Computed values

| Compound | Symmetry | Method | Bulk modulus [GPa] |
|---|---|---|---|
| LuFeNO | P4/mmm | DFT-PBEsol | 175 |
| Ba₃As₂Bi | P6̄2m | DFT-PBEsol | 33 |
| Fe2PtNi | I-4m2 | DFT-PBEsol | 216 |
| LaLu5N6 | C2/m | DFT-r2SCAN | 172 |